Calculated properties

t-Hf$_{0.5}$Zr$_{0.5}$O$_2$:Co (P42/nmc) with 3.12% Co on the cation sublattice and 1.56% charge-compensating V_O on the O sublattice, fully relaxed, single Zr$_{16}$Hf$_{15}$CoO$_{63}$ SQS by LDA (remark: the same calculation in r2SCAN+rVV10 missed its lab check; the cell is held, and may deform if free) -> mean static permittivity (at fixed strain) 44.8, lowest principal static permittivity (at fixed strain) 20.3, middle principal static permittivity (at fixed strain) 55.5, highest principal static permittivity (at fixed strain) 58.6
amorphous In-Ga-Zn oxide (In:Ga:Zn = 2:3:1), O atom (bonded to 1 In and 2 Ga; to 1 In, 2 Ga and 1 Zn without the defect; 2.48 Å from the defect) at an O vacancy (charge 0; the missing O was bonded to 2 In and 1 Ga; nearest metals In at 2.2 Å, In at 2.3 Å, Ga at 2.9 Å, In at 3.0 Å and Zn at 3.4 Å) by r2SCAN (remark: not checked against measurements; a learned potential made the glass; it may ionize in a larger cell; with the core hole its sign may differ) -> initial-state O 1s binding-energy shift (relative to its element's mean in the defect-free film) 0.40 eV, initial-state O 1s binding-energy shift (relative to the same atom without the defect) 0.22 eV